Computed values

crystal & symmetry & method & sizes of the largest moments within atomic spheres (Mn) [μB] \\
\hline
K2Mn(PO4)2 & P-3 & hybrid DFT (HSE06) & 2.62 \\